First-principles data

According to r2SCAN+D3(BJ), Cd substituting for Zn in ZnGa2S4 (P-42m) (1 in 4) has a computed widest DOS gap near the Fermi level EF of 2.528 eV and a computed energy gap between occupied and unoccupied states of 2.528 eV.

At the DFT-PBEsol level, substitutional tellurium on the arsenic site (Te(As)) in orthorhombic ordered In₀.₇₅Al₀.₂₅P₀.₇₅As₀.₂₅ (Pmm2) (on 1 of 4 sublattice sites) shows a computed widest DOS gap near the Fermi level EF of 0.633 eV and a computed energy gap between occupied and unoccupied states of 0.000 eV.

At the DFT-HSE06 level, orthorhombic ordered Sn₀.₂₅Si₀.₂₅Ge₀.₅ (Amm2) shows a computed widest DOS gap near the Fermi level EF of 0.514 eV and a computed energy gap between occupied and unoccupied states of 0.514 eV.

At the DFT-HSE06 level, substitutional barium on the yttrium site (Ba(Y)) in YAlO₃ perovskite (on 1 of 8 sublattice sites) shows a computed widest DOS gap near the Fermi level EF of 6.193 eV, a computed energy gap between occupied and unoccupied states of 0.264 eV, a net μ_spin per cell of 1 μ_B and a largest atomic spin magnetic moment of 0.245 μ_B.

At the DFT-r2SCAN level, substitutional manganese on the cadmium site (Mn(Cd)) in tetragonal Cu₂CdSnTe₄ (I4̄2m) (on 1 of 4 sublattice sites) shows a computed widest DOS gap near the Fermi level EF of 0.243 eV and a computed energy gap between occupied and unoccupied states of 0.067 eV.

At the DFT-HSE06 level, Ca substituting for Mg in NaMgIrH6 (F-43m) (1 in 4) shows a computed widest DOS gap near the Fermi level EF of 4.650 eV and a computed energy gap between occupied and unoccupied states of 4.650 eV.

According to DFT-HSE06, a neutral magnesium antisite on the cadmium site (Mg(Cd)) (site 1 of 2) in trigonal ordered Mg₀.₅Cd₀.₅S (P3m1) (supercell of 32 atoms) has a computed widest DOS gap near the Fermi level EF of 3.034 eV and a computed energy gap between occupied and unoccupied states of 3.034 eV.

At the DD-r2SCANH level, gamma-Li₃PS₄ shows a computed widest DOS gap near the Fermi level EF of 4.920 eV and a computed energy gap between occupied and unoccupied states of 4.920 eV.